Simulation summary

formula  symmetry  system  theory  remark  electron effective mass m* [mₑ]  observed
CuK5Sb2  #166  (0001) in-plane biaxial strain of +1.2%  LDA  -  0.18  -
Ga2PAs  #31  (001) in-plane biaxial strain of -1%  LDA+SOC  -  0.06  -
GaBN2  #156  -  SCAN  -  0.35  -
rutile tin dioxide  -  (110) in-plane biaxial strain of +1.5%  r2SCAN  -  0.20  unstrained SnO2 (P42/mnm): electron mass = 0.3 m_e (density-of-states)
SnSiO4  #9  -  mBJ  -  0.72  -
tungsten triselenide  #61  -  PBE  -  0.70  -
Ga2AlBN4  Cm  at 3 GPa  vdW-DF-cx  -  0.29  -
Sn2ZrS6  #12  (001) in-plane biaxial strain of -2.25%  rev-vdW-DF2  -  0.67  -
HgMg3F8  #12  -  PBEsol  -  0.65  -
wurtzite aluminum antimonide  -  (11-20) in-plane biaxial strain of +1%  PBE  -  0.15  unstrained AlSb (zincblende, F-43m): electron mass = 0.39 m_e
GeSi2  #12  +1.5% [100] uniaxial strain  PBE  -  0.20  -
SnHfTe4  #82  (001) in-plane biaxial strain of +1.2%  PBEsol  doubtful: the gap is so narrow that the bands may be inverted  0.65  -
51R-silicon carbide  -  +0.75% [0001] uniaxial strain  PBEsol  -  0.48  unstrained SiC (α, P63mc): electron mass = 0.6 m_e (averaged effective mass)
GeSi2O6  #5  -  PBEsol  -  0.52  -
Ge5SiN8  F-43m  -  PBE+D3(BJ)  -  0.37  -
Ga3InN4  #8  under biaxial strain of +1% in the (100) plane, other dimensions fixed  PBE  -  0.09  -
Mn2SeSO8  #38  (001) in-plane biaxial strain of -1%  r2SCAN  -  0.54  -
SbI3Cl8  #2  -  r2SCAN+D3(BJ)-ATM  doubtful  2.44  -
Si2N2O  Cmc21  -2.4% biaxial strain in the (001) plane, other dimensions held  r2SCAN  -  0.46  -
WMoSe2Te2  P-6m2  -  rev-vdW-DF2  doubtful  0.48  -
Sn2Rb2O3  #166  under biaxial strain of +1% in the (0001) plane, other dimensions fixed  PBE  doubtful: the differences between the cells may be largely numerical noise or rounding  0.34  -
Ti2CaSrO6  #121  (001) in-plane biaxial strain of -3%  optB88-vdW  doubtful  0.95  -
GaInSeTe  -  two-dimensional structure, +1.2% in-plane biaxial strain  AM05  -  0.17  -
manganese(II) bromide  #12  (001) in-plane biaxial strain of -0.8%  LDA  doubtful  1.92  -
TiZrBa2O6  #123  +1.5% [001] uniaxial strain  LDA  -  0.65  -
NbTa3O10  #6  -  PBE  doubtful  0.46  -
PdAs6H12O4  #12  -  PBEsol  -  1.30  -
Zn5S2Te3  R3m  -2.25% uniaxial strain along [1-100]  r2SCAN  -  0.17  -
w-boron nitride  -  (0001) in-plane biaxial strain of +1.5%  LDA  -  0.42  -
Sb4S3Se3  P21/m  -  PBE+D3(BJ)  -  0.39  -
TiPbBa2O6  #123  pressure: 8 GPa  r2SCAN  -  0.30  -
Y2GaInN4  R3m  -  PBEsol  -  0.32  -